Q: What does PET-OMat-S (machine-learned potential) give for tetragonal Al₅Ni₄Pt [P4/mmm]?
A: The volume is 13 Å³ per atom.